Computed values

Crystal & System & Theory & net Bader charge of the reacting Si atom at the TS [e] & net Bader charge of the reacting O atom at the TS [e] & net Bader charge of the reacting Hf atom at the TS [e] & net Bader charge of the reacting Cl atom at the TS [e] \\
\hline
α-cristobalite SiO$_{2}$(101) (Si-H coverage 4.9 nm⁻²) & reaction HfCl4 → HfCl3* + Cl* (opening one of the surface's Si-O bonds), 1.63 nm² supercell & r²SCAN+rVV10 & 3.21 & -1.57 & 2.44 & -0.77 \\